First-principles data

cinnabar (mercury sulfide) in P3_221 by r2SCAN+rVV10 -> total magnetic moment per atom 0.00 Bohr magnetons per atom
AgVOF4 in P21/c by r2SCAN+rVV10 -> total magnetic moment per atom 0.00 Bohr magnetons per atom
Sr2MgH6 in P-3m1 by r2SCAN+rVV10 -> total magnetic moment per atom 0.00 Bohr magnetons per atom
MgSc2Te4 in C2/m by HSE06 -> total magnetic moment per atom 0.00 Bohr magnetons per atom
LaCo5Ge3 in Cmcm by r2SCAN (remark: the magnetic order is undecided) -> total magnetic moment per atom 0.00 Bohr magnetons per atom
La2NiO4 in P4_2/ncm by r2SCAN+U -> total magnetic moment per atom 0.00 Bohr magnetons per atom
Na6ZnO4 in P6_3mc by HSE06 -> total magnetic moment per atom 0.00 Bohr magnetons per atom
Ti4WIr3 in Im-3m by PBEsol -> total magnetic moment per atom 0.00 Bohr magnetons per atom
Pd3Tl2Sb in Cmcm by r2SCAN -> total magnetic moment per atom 0.00 Bohr magnetons per atom
Hf3TiIn2C2 in P3m1 by r2SCAN -> total magnetic moment per atom 0.00 Bohr magnetons per atom
Ca2Cd3Se4S in I-4m2 by HSE06 -> total magnetic moment per atom 0.00 Bohr magnetons per atom
tetragonal barium tungstate by B3LYP -> total magnetic moment per atom 0.00 Bohr magnetons per atom
Bi3ScS6 in Pnnm by HSE06 -> total magnetic moment per atom 0.00 Bohr magnetons per atom
Ca2LaTaO6 in Pc by r2SCANh -> total magnetic moment per atom 0.00 Bohr magnetons per atom
LiZrSb in P4/nmm by r2SCAN+D4 -> total magnetic moment per atom 0.00 Bohr magnetons per atom
Cu2CdSnSeS3 in Cm by r2SCANh -> total magnetic moment per atom 0.00 Bohr magnetons per atom